Computed values

According to rev-vdW-DF2, the dissociation Si3H8* → SiH3SiHSiH3* + H* on the mixed Ni/Si-terminated NiSi(111) surface precovered with 1.9 dmap per nm² (1.54 nm² cell, dmap: 1-dimethylamino-2-propoxide) (remark: not checked against measurements; an adsorbed state may be short-lived; it may split as it lands; the layer rearranges into a lower form than its reference; the layer has a lower arrangement that the search missed) has a reaction energy with each species adsorbed separately of -0.97 eV.

According to HSE06 ΔSCF on r2SCAN+rVV10 geometries, a C atom (bonded to H and 2 C; 3.0 Å above the adsorbate-free surface's top heavy atom) of adsorbed Pt(MeCp)Me3 (with a ligand detached from its metal) on bare AlN(10-10) (coverage 1.08 per nm²) (remark: not checked against measurements; partly dissociated, with a bond stretched by over 18%) has a core-level C 1s binding-energy shift (relative to C bonded to H, 2 C and Pt in gaseous Pt(MeCp)Me3, 1.41, 1.43 and 2.33 Å from its heavy neighbours) of -1.05 eV.